r2SCAN meta-GGA predicts that wurtzite AlN with Lu on 8.33% of the cation sites ((0001) film at +1% biaxial strain, one quasi-random Al44Lu4N48 cell) (remark: the same calculation in r2SCAN+rVV10 missed its lab check) has an optical permittivity perpendicular to c of 4.42 and an optical permittivity along c of 4.60.
scalar-relativistic r2SCAN gives the Kr + Sn system (two neutral atoms in free space) (lowest-lying electronic state obtained) an energy of the next electron configuration found above the lowest (3 Å apart) of 0.68 eV and an energy of the next electron configuration found above the lowest (3.25 Å apart) of 0.40 eV.
r2SCAN-D4//ωB97X-D3(BJ) gives the gas-phase dissociation ZnMe2(PMe3) → ZnMe2 + PMe3 (remark: not checked against measurements) a bond dissociation energy at 0 K of 0.34 eV.
r2SCAN+rVV10 predicts that an O vacancy near the interface of amorphous HfO2 on amorphous InGaZn4O7 (6.7 Å into the amorphous InGaZn4O7 from interface 1, total charge 0, reaction: the O vacancy + H2 → 2 H on its cations) (remark: one path at one site in one model; not checked against measurements) has an energy of the initial state relative to the neutral site alone and H2 in the gas of 0.31 eV, an energy of the transition state relative to the neutral site alone and H2 in the gas of 1.80 eV and an energy of the final state relative to the neutral site alone and H2 in the gas of 1.10 eV.
CCSD(T)-corrected RPA+rSE//r2SCAN+rVV10 gives HF adsorbed on 4H-SiC(0001), with one OH on each top Si atom (coverage 1.02 per nm², intact) (remark: not checked against measurements; an idealized termination) an adsorption energy (negative if bound) of -0.40 eV.
CCSD(T)//PBE0-D3(BJ) gives the gas-phase reaction BMe2(OSiH3) → BMe2 + OSiH3 (remark: not checked against measurements) a bond dissociation enthalpy at 298 K of 628.9 kJ/mol.
PBE0-D3(BJ) gives the gas-phase reaction Zr(OtBu)4 + NH3 → Zr(NH2)(OtBu)3 + tBuOH a magnitude of the transition state's imaginary frequency of 714 cm-1, a N-H distance in the transition state (breaking bond) of 1.394 Å, a Zr-O distance in the transition state (breaking bond) of 2.246 Å, a O-H distance in the transition state (forming bond) of 1.120 Å and a Zr-N distance in the transition state (forming bond) of 2.262 Å.
r2SCAN+rVV10 gives the reaction SiCl2(g) → SiCl2* (addition to dangling bonds; the Si atom bridges the two sites) at the two atoms of one dimer (bare Si and bare Si) on clean (001) surface of silicon with 2×1 periodicity (2.36 nm² simulation cell) a zero-point correction to the reaction energy (from the separated reactants to the product) of 0.07 eV.
HSE06 hybrid DFT predicts that LaNi (Cmcm, #63) (after r2SCAN structural relaxation, unit cell with a < c < b) has a mean Fermi velocity of 5.86 ×10⁵ m/s.
ωB97M-V//r2SCAN+rVV10 gives the reaction Ni* + SiF4(g) → [1 Si in Ni's place, with 2 F adsorbed]* + NiF2(g) at a top Ni atom (originally bonded to 5 O) on clean NiO(100) (in-plane supercell area: 1.38 nm2) (remark: not checked against measurements) a reaction energy of the conversion of 2.92 eV.
optB88-vdW//rev-vdW-DF2 gives the reaction WCl6(g) + 2 SiCl4(g) + 7 H2(g) → WSi2(s) + 14 HCl(g) (remark: this method missed its lab check, putting depositions too far uphill) an electronic reaction energy of 7.27 eV, a reaction free energy with each gas at 1 bar (200 °C) of 4.15 eV, a reaction free energy with each gas at 1 bar (300 °C) of 3.50 eV and a reaction free energy with each gas at 1 bar (400 °C) of 2.86 eV.
HSE06 ΔSCF gives an Al atom (bonded to 4 O at 1.67 to 1.83 Å; 1.6 Å into the amorphous Al2O3 from the interface) in a stack of Al₂O₃ on (001)-oriented Si (remark: atoms' shifts narrowly missed their lab check; one small model of the interface; the frozen core made Al's shifts 12% off in test molecules) a core-level Al 2p binding-energy shift (relative to the mean line inside the amorphous Al2O3) of -0.85 eV.
r2SCAN+rVV10 with spin–orbit coupling gives the O_Se–V_Se complex with the vacancy across the layer in free-standing monolayer 2H-MoSe₂ (remark: such values missed their lab check) a transition level above valence band (+1/0) of -0.26 eV, a transition level below conduction band (+1/0) of 1.72 eV, a transition level relative to the vacuum level (+1/0) of -5.74 eV, a transition level above valence band (0/-1) of 1.27 eV, a transition level below conduction band (0/-1) of 0.19 eV and a transition level relative to the vacuum level (0/-1) of -4.21 eV.
RPBE gives the Σ13 (431)[-111] symmetric tilt grain boundary in CsCl-type IrAl (remark: not checked against measurements) a work of separation of 2.57 J/m².
transition-state theory on r2SCAN+rVV10 predicts that pyridine adsorbed on bare Cu(111) (0.88 nm² cell, gas at 10 Pa) has a log10 of the equilibrium fractional coverage by the intact molecule, ignoring reactions (250 °C) of -3.7.
optB88-vdW//rev-vdW-DF2 predicts that the reaction Rh(C2H4)2(Cp)* → Rh(C2H4)(Cp)* + C2H4* on Rh(111) (remark: this method puts whole depositions too far uphill) has a reaction energy (each species adsorbed separately) of -1.59 eV.
r2SCAN+rVV10 gives P42/nmc tetragonal Hf₀.₅Zr₀.₅O₂, Mg on 3.12% of cation sites, compensating O vacancies on 1.56% of O sites (polar-phase (001) in-plane lattice, ε_∥ = -3%, this phase in its lowest-energy epitaxial orientation, single quasirandom Zr₁₆Hf₁₅MgO₆₃ supercell) (remark: not checked against measurements) a mean optical permittivity of 4.87.
LDA on r2SCAN+rVV10 geometries gives a suspended 6-cation-layer-thick TiO₂ membrane cut parallel to the (001) plane of anatase (I41/amd) ((2×2) cell, 3 HCl(ads)/57 Å² on each side) (remark: not checked against measurements; sensitive to the arrangement of H) a magnitude of the difference between its faces' vacuum levels of 0.03 eV.
r2SCAN meta-GGA gives an additional N atom in a-Ta₂N (in one cell, at the highest saddle of the easiest endless path, with nearby atoms Ta 1.98, Ta 2.01, Ta 2.01, Ta 2.02 Å away) (remark: a learned potential made the glass) a Bader charge of N of -1.61 e, a rough partial volume of N of 10.1 Å³ and a largest displacement of a host atom (one of Ta) of 0.26 Å.
r2SCAN+rVV10 gives Zn+Si co-substituted rocksalt AlN (cation-site fractions: 8.33% Zn, 8.33% Si) (fully relaxed, single Al₄₀Zn₄Si₄N₄₈ SQS) an effective coordination number of N of 5.9 and a mean bond length of N of 2.016 Å.
r2SCAN+rVV10//rev-vdW-DF2 gives the elementary step *CH₃CH₂CH₂CH₃ → *CH₃CH₂CH₂CH₂ + *H on tetragonal-phase MoSi₂(110) with mixed Mo/Si termination (remark: the same calculation in rev-vdW-DF2 missed its lab check) an activation barrier from the adsorbed reactant of 1.12 eV and an energy of the transition state relative to the gas-phase reactant of 0.50 eV.
HSE06 hybrid DFT predicts that oxygen vacancy near the a-HfO₂/a-InGaZnO₄ interface (1.0 Å into the a-InGaZnO₄ from interface 1) (remark: one site in one model; one charge is only metastable; the glass itself may hold the carrier; includes a wider rearrangement of the stack; a lower structure may be missing; this method missed its lab check) has a transition level above valence band of amorphous InGaZnO4 (+2/0) of 3.50 eV.
scalar-relativistic r2SCAN gives the Li + Ar system (two neutral atoms in free space) (lowest-lying electronic state obtained) a highest occupied orbital energy (3.25 Å apart) of -3.12 eV.
r2SCAN+rVV10 predicts that a free-standing (100) slab of polar orthorhombic (Pca21) HfO₂ with 6 cation layers (polar axis c, 1×2 cell, bare, doped with 1 Ti for Hf per 51 Å² cell, dopants in the outermost cation layer) (remark: not checked against measurements) has a solution energy (taking up rutile TiO2 and giving off monoclinic HfO2) of -0.668 eV per Ti and a change on doping in the vacuum-level step (face near the dopants minus far face) of 0.82 eV.
r2SCAN+rVV10 gives the reaction Si-O + H2O → Si-OH + H-O of one molecule with one Si-O bond in amorphous-phase Si₂N₂O (for a single Si–O bond of 1.64 Å chosen as representative, the attacked Si having 1 O and 3 N nearest neighbours and the leaving O having 2 Si subtending 114°, molecule adjacent prior to reaction) (remark: a learned potential made the glass; other bonds change too) a distance from the attacked Si to the leaving O of 1.63 Å, a distance from the attacked Si to the molecule's O of 3.08 Å, a distance from the molecule's O to the transferred H of 0.99 Å and a distance from the leaving O to the transferred H of 2.50 Å.
PBE0-D3(BJ)//ωB97X-D3(BJ) predicts that the gas-phase dissociative ionization e⁻ + BMeCl2 → BCl2 + CH3⁺ + 2 e⁻ (remark: not checked against measurements) has a thermochemical threshold energy at 0 K of 14.40 eV.
DFT (PBEsol) gives vacancy-mediated molybdenum diffusion on the iridium sublattice in fcc Ir (Fm-3m, #225) (path: the lowest for long-range travel) (remark: a rival form or path lies close; this method missed its lab check) a lowest principal value of the saddle's elastic dipole less the ground state's orientation average (positive if it expands the crystal) of 1.8 eV, a middle principal value of the saddle's elastic dipole less the ground state's orientation average (positive if it expands the crystal) of 2.4 eV and a highest principal value of the saddle's elastic dipole less the ground state's orientation average (positive if it expands the crystal) of 17.1 eV.
HSE06-D3(BJ)//r2SCAN+rVV10 predicts that the reaction O-AlEt2* + H2O → O-AlEt(OH)* + C2H6 (co-reactant's ligand exchange; following O-H* + AlEt3 → O-AlEt2* + C2H6; the grafted Al is bonded to one O and one OH of the surface) on α-cristobalite SiO2(101) with 4.9 single silanols per nm² (1.63 nm² cell) (remark: not checked against measurements) has an adsorption energy before reaction (negative if bound) of -1.01 eV, a reaction energy (from the separated reactants to the separated products) of -1.05 eV, a reaction energy (from the separated reactants to the separated products, at the best site found) of -1.86 eV, a reaction energy (from the separated reactants to the adsorbed products, before desorption) of -1.36 eV and a desorption energy of the gaseous product of 0.31 eV.
BEEF-vdW on rescaled rev-vdW-DF2 geometries predicts that subsurface O interstitial at the Al-terminated Al₃Ti(110) surface (O coverage 10.0 atoms/nm² (7 per cell), most weakly bound atom at its most stable subsurface site within 2.15 Å of the surface, the rest staying adsorbed) (remark: the same calculation in rev-vdW-DF2 missed its lab check on pure metals; the layer reconstructs the surface, and other reconstructions may be lower; metastable, as a structure with another adatom moved lies lower; reference state: metastable, as a structure with one of the layer's atoms under the surface lies lower) has an energy relative to O on the surface of 0.25 eV.
optB88-vdW//rev-vdW-DF2 gives the reaction CHNH* → CH* + NH* on Si-terminated MnP-type RhSi(011) (axes b < a < c) (remark: the same calculation in rev-vdW-DF2 missed its lab check) an activation barrier from the adsorbed reactant of 1.78 eV.
rev-vdW-DF2 predicts that decomposition of adsorbed CH₂C to adsorbed CH₂ and adsorbed atomic carbon on the Ru(10-15) surface (remark: not checked against measurements) has a reaction energy (each species adsorbed separately) of 0.24 eV.
r2SCAN meta-GGA gives hydrogen interstitial defect in amorphous In-Ga-Zn oxide of metal composition In:Ga:Zn = 1:1:2 (averaged over O sites with 1 Ga + 2 Zn neighbours) (remark: a learned potential made the glass; not checked against measurements) an energy relative to the average O site (charge +1) of -0.13 eV.